| Crystal | Symmetry | Functional | G-modulus [GPa] | Young's modulus of elasticity [GPa] | ν | Crystallographic density D_x [g/cm^3] | Bulk modulus [GPa] | Universal anisotropy index A^U |
|---|---|---|---|---|---|---|---|---|
| SnZnBaSb2 | Cmc2_1 | r²SCAN+rVV10 | 21.4 | 53.9 | 0.26 | 6.03 | 34.2 | 1.1 |
| SrPtF6 | P-31c | r²SCAN | 5.6 | 15.3 | 0.36 | 5.25 | 17.3 | 23 |
| Pt4HfCa2Ge3 | P-4m2 | r²SCAN | 33.5 | 91.9 | 0.37 | 10.9 | 115 | 0.58 |
| Rh3Mg2Sb | P-3m1 | r²SCAN | 75.1 | 194 | 0.29 | 8.70 | 155 | 0.33 |